Simulation summary

We ran DFT-r2SCAN on an O atom (neighbours Ga at 1.87 Å (which has 4 O), Ga at 1.92 Å (4 O), In at 2.13 Å (4 O); 4.08 Å from the defect) at an O vacancy holding one H (charge 0; as H on metal; the missing O was bonded to 4 In; nearest metals In at 2.0 Å, In at 2.3 Å, In at 2.4 Å, Ga at 3.4 Å and Ga at 3.6 Å) in non-crystalline In-Ga oxide of metal composition In:Ga = 1:2 (remark: a learned potential made the glass; it may ionize in a larger cell; this form is never the stable one in HSE06) and found that its s-orbital spin population in the atom's PAW sphere is 0.014 electrons and its np↑ − np↓ within the atomic PAW sphere is 0.023 electrons.